Computed values

ωB97X-D3(BJ) predicts that gaseous VCl4⁺ (singlet, cation of: vanadium tetrachloride) has a net Hirshfeld charge on the V atom of 0.45 e and a Hirshfeld charge on each Cl atom of 0.14 e.
ωB97X-D3(BJ) predicts that gaseous V(OH)4⁺ (singlet, cation of: tetrahydroxovanadium) has a net Hirshfeld charge on the V atom of 0.82 e and a charge on each hydroxyl ligand (Hirshfeld) of 0.04 e.
ωB97X-D3(BJ) predicts that gaseous V(CF3)Cl3⁻ (triplet, anion of: trichloro(trifluoromethyl)vanadium) has a net Hirshfeld charge on the V atom of 0.23 e, a net Hirshfeld charge on the CF3 ligand of -0.35 e, a Hirshfeld charge on each Cl atom of -0.29 e, a Hirshfeld N_α − N_β for the V atom of 1.84, a Hirshfeld spin population of the trifluoromethyl group of 0.01 and a per-atom Cl Hirshfeld spin population of 0.05.
ωB97X-D3(BJ) gives gaseous V(vinyl)Cl3⁺ (triplet, rearranged, cation of: trichloro(vinyl)vanadium) a net Hirshfeld charge on the V atom of 0.47 e, a lowest Cl Hirshfeld atomic charge of -0.05 e, a most positive Hirshfeld charge on a single Cl atom of 0.25 e, a Hirshfeld N_α − N_β for the V atom of 1.86, a lowest Hirshfeld spin population among the chlorine atoms of 0.02 and a highest chlorine atomic spin population (Hirshfeld) of 0.04.